Calculations on NaLiCr2O7 (Cmcm) with HSE06 yield a calculated energy band gap of 3.9 eV. Calculations on Ta₂₆C₂₇ (R3̄m) with r2SCAN yield a calculated energy band gap of 0.0 eV. Calculations on HgSc₂HfS₆ (I4₁/amd) with HSE06 yield a calculated energy band gap of 1.5 eV. Calculations on Y₂Ni₂O₇ (Fd3̄m) with HSEsol yield a calculated energy band gap of 1.9 eV. With r2SCAN, we obtain for NpZrC₂ (R3̄m) (spin-unpolarized) a calculated energy band gap of 0.0 eV. With r2SCANh, we obtain for Y₇Sc₄AlN₁₂ (Cm) a calculated energy band gap of 1.5 eV. With r2SCAN, we obtain for Rb3LiO2 (C2/m) a calculated energy band gap of 1.4 eV. With HSE06, we obtain for PbBi₂S₄ (R3̄m) a calculated energy band gap of 1.3 eV.